{"formula": "Y2GaSi2", "sg": "Immm, orthorhombic", "xc": "GGA-PBEsol", "lowest optical phonon at the zone centre (negative if imaginary) [cm⁻¹]": 115.1}
{"formula": "L12 MnPd3 (111) surface", "sg": "Pm-3m, cubic", "case": "6.7 Å film", "xc": "GGA-PBEsol", "net magnetic moment [μB per atom]": 1.2}
{"formula": "Ti2Rh", "sg": "I4/mmm", "case": "K substituting for Ti, 1 in 18", "xc": "GGA-PBEsol", "substitution energy [eV]": 5.6}
{"formula": "Ga4AlSb5", "sg": "I-4m2, tetragonal", "case": "neutral V_Al, 50-atom cell", "xc": "r²SCAN", "mean outward shift of the defect site's first shell of neighbours [Å]": -0.260, "largest shift of a host atom [Å]": 0.262}